First-principles data

formula & space group & case & functional & result \\
\hline
NaAlSi(100) & P4/nmm, no. 129 & film 8.2 angstroms in thickness & r2SCAN & electron affinity (EA) 3.19 eV \\
natroxalate (NaCO₂) & - & (001) slab, film 20.8 angstroms in thickness & LDA & WF 4.68 eV \\
Y2BiO2 & I4/mmm & S substituting for O, 25% S & PBE & average DOS within approximately ±0.4 eV of the Fermi level 0.172 states/eV per atom \\
CdHgMg₂Se₄ & Pmm2, no. 25 & - & PBE & cell parameter a 4.339 angstrom; lattice constant b 8.672 angstrom; c-axis lattice parameter 6.059 angstrom; crystallographic density Dx 4.935 g/cc; average distance from each atom to its closest neighbor 2.623 angstrom; average bond length from Mg to its 4 closest atoms 2.601 angstrom \\